Calculated properties

We ran transition-state theory on r2SCAN+rVV10 (no better than guessing on published processes) on the initial uptake of MoO2Cl2 after the inhibitor (dimethylamino)trimethylsilane (100 Pa; a layer with a one-molecule gap in each cell wherever it stays) on clean Mo(110) compared with amorphous SiO2 with an OH density of 4.1 nm⁻² (precursor supplied at 10 Pa) (remark: this method missed its lab check on sticking probabilities; first steps on ideal surfaces, not a film's selectivity; one patch of a glass that a learned potential made; the slab has a lower form; this approach missed its lab check on selectivity; uptake on Mo(110) may be too high) and found that its log10 of the relative uptake rate on Mo(110) versus SiO2 at 250 °C is 6.9.